{"compound": "Hf–La–Ta–Si–O glass (12.5 at.% Hf, 10.4 at.% La, 8.4 at.% Ta, 2.4 at.% Si and 66.3 at.% O)", "method": "r2SCAN+rVV10", "remark": "a learned potential made the glass", "density [g/cm³]": 7.619, "Young's modulus [GPa]": 106, "mean coordination of the cations": 6.42, "mean bond length [Å]": 2.208, "formation energy [eV/atom]": -3.54}
{"compound": "Si–Mg–Y–O glass (20.4 at.% Si, 13.1 at.% Mg, 5 at.% Y and 61.5 at.% O)", "method": "r2SCAN+rVV10", "remark": "a learned potential made the glass", "density [g/cm³]": 3.062, "Young's modulus [GPa]": 89.8, "mean coordination of the cations": 4.63, "mean bond length [Å]": 1.899, "formation energy [eV/atom]": -3.11}
{"compound": "In–W–Zr–O glass (31.8 at.% In, 3.7 at.% W, 1.9 at.% Zr and 62.6 at.% O)", "method": "r2SCAN+rVV10", "remark": "a learned potential made the glass", "density [g/cm³]": 6.948, "Young's modulus [GPa]": 106, "mean coordination of the cations": 5.69, "mean bond length [Å]": 2.132, "formation energy [eV/atom]": -1.96}
{"compound": "non-crystalline CoFeP (atomic ratio Co:Fe:P = 54:22:24)", "method": "r2SCAN", "remark": "a learned potential made the glass", "density [g/cm³]": 7.675, "mean coordination": 12.0, "mean bond length [Å]": 2.498, "formation energy [eV/atom]": -0.164}
{"compound": "Sn–Al–Ga–Zn–O glass (27.5 at.% Sn, 2.8 at.% Al, 2.8 at.% Ga, 1.7 at.% Zn and 65.2 at.% O)", "method": "r2SCAN+rVV10", "remark": "a learned potential made the glass", "density [g/cm³]": 6.224, "Young's modulus [GPa]": 126, "mean coordination of the cations": 5.63, "mean bond length [Å]": 2.039, "formation energy [eV/atom]": -1.85}
{"compound": "non-crystalline FeScGaB (atomic ratio Fe:Sc:Ga:B = 59:14:7:20)", "method": "r2SCAN", "remark": "a learned potential made the glass", "density [g/cm³]": 6.266, "mean coordination": 11.8, "mean bond length [Å]": 2.566, "formation energy [eV/atom]": -0.0701}
{"compound": "Si–P–Al–B–O glass (17.1 at.% Si, 7.7 at.% P, 7 at.% Al, 1.7 at.% B and 66.5 at.% O)", "method": "r2SCAN+rVV10", "remark": "a learned potential made the glass", "density [g/cm³]": 2.324, "Young's modulus [GPa]": 66.7, "mean coordination of the cations": 4.03, "mean bond length [Å]": 1.627, "formation energy [eV/atom]": -2.81}
{"compound": "Ge–Ga–Zn–O glass (23.1 at.% Ge, 9 at.% Ga, 4 at.% Zn and 63.8 at.% O)", "method": "r2SCAN+rVV10", "remark": "a learned potential made the glass", "density [g/cm³]": 4.457, "Young's modulus [GPa]": 67.1, "mean coordination of the cations": 4.32, "mean bond length [Å]": 1.825, "formation energy [eV/atom]": -1.75}
{"compound": "non-crystalline FeTaYB (atomic ratio Fe:Ta:Y:B = 63:5:5:27)", "method": "r2SCAN", "remark": "a learned potential made the glass", "density [g/cm³]": 7.648, "mean coordination": 11.7, "mean bond length [Å]": 2.494, "formation energy [eV/atom]": -0.0233}
{"compound": "La–Al–Si–O glass (23.2 at.% La, 12.6 at.% Al, 3.5 at.% Si and 60.7 at.% O)", "method": "a learned potential", "density [g/cm³]": 5.061, "number density [atoms/nm³]": 65.84, "mean coordination of the cations": 5.77}
{"compound": "amorphous Ge32Te38Se30", "method": "r2SCAN+rVV10", "remark": "a learned potential made the glass", "density [g/cm³]": 4.851, "Young's modulus [GPa]": 19.0, "mean coordination": 2.69, "mean bond length [Å]": 2.534, "formation energy [eV/atom]": -0.0525}
{"compound": "Hf–Y–O–N glass (20.5 at.% Hf, 17.5 at.% Y, 51.5 at.% O and 10.5 at.% N)", "method": "r2SCAN+rVV10", "remark": "a learned potential made the glass", "density [g/cm³]": 7.526, "Young's modulus [GPa]": 124, "mean coordination of the cations": 6.11, "mean bond length [Å]": 2.203, "formation energy [eV/atom]": -3.41}